* Si0.5Ge0.5(100), with OH on each dimer's Si and H on its Ge, on alternate sides of the row, recoil ejection of GeH from the surface, kick along the outward normal to the group GeH as a whole, which has 1 Ge-Ge and 2 Ge-Si bonds to the surface and whose Ge lies 2.12 Å below the highest atom, 1.22 nm² cell at 0 K: r2SCAN (remark: Bader's method divides the host's own bonds unreliably) Bader charge on the kicked Ge atom before the kick 0.09 e, avg. Bader charge (bonded Ge neighbors, pre-kick) -0.12 e, avg. Bader charge (bonded Si neighbors, pre-kick) 0.57 e